Calculated properties

| compound | symmetry | theory | atomic volume [Å^3/atom] |
|---|---|---|---|
| tetragonal Ge2Y2Zr | P4/mbm, no. 127 | r2SCAN | 22.9 |
| monoclinic Cr2I12V3 | C2/m, no. 12 | r2SCAN+rVV10 | 33.0 |
| monoclinic HfLuO6Ta | P2/c, no. 13 | r2SCAN | 12.4 |
| MnPd2F6 | P-31m | HSE06 | 13.5 |